Simulation summary

| compound | system | method | remark | result |
|---|---|---|---|---|
| Pb solute at the Σ5(310)[001] STGB in bcc Mo | one impurity atom per 0.78 nm² | DFT-PBEsol | the same calculation in r2SCAN missed its lab check | solute binding energy at the most stable site relative to a substitutional site in bulk Mo, negative if bound -1.07 eV |
| Sc at the coincidence-site interface formed by joining Mo(110) to Ru(0001) | most compressed Mo site substituted, 1.05 nm² of interface per solute atom, supercell of 15:16 surface unit cells, rotated 24.7°, strain on Ru 3% and 0.9% | DFT-r2SCAN | not checked against measurements; an idealized interface, with no sites tried inside the Ru | segregation energy from substitutional solution in bulk molybdenum (negative when the solute is bound) -0.16 eV |
| Ga at the Mo(110)/TiN(001) coincidence interface | substitution at the most compressed Mo site, coverage one solute per 0.84 nm², 12 and 10 surface cells matched, relative rotation 26.2°, TiN strained -1.9% and -4.1% | DFT-r2SCAN | not checked against measurements; an idealized interface, with no sites tried inside the TiN | segregation energy from substitutional solution in bulk molybdenum (negative when the solute is bound) -0.15 eV |